Calculated properties

Compound; Case; Functional; Remark; Adsorption energy relative to that on the clean surface (positive = destabilized) [eV]
CH₃CHOH on Ru(0001) + 3.1 Me-amd/nm² precoverage; 1.59 nm² cell, Me-amd: N,N'-dimethylacetamidinate; rev-vdW-DF2; "this method missed its lab check on clean surfaces; the clean surface's cell may differ in width"; 0.93
CH₃O on Rh(111) with 1.3 hfac nm⁻² preadsorbed; 1.57 nm² cell, hfac: hexafluoroacetylacetonate; optB88-vdW//rev-vdW-DF2; "the same calculation in rev-vdW-DF2 missed its lab check on clean surfaces; the clean surface's cell may differ in width"; -0.21
Al(CH₃)₃* on (CH₃)₃CN-precovered Mo(110), 2.9 (CH₃)₃CN nm⁻²; supercell area of 1.75 nm²; r2SCAN+rVV10//rev-vdW-DF2; "the same calculation in rev-vdW-DF2 missed its lab check on clean surfaces; an adsorbed state may be short-lived; the clean surface's cell may differ in width"; 1.12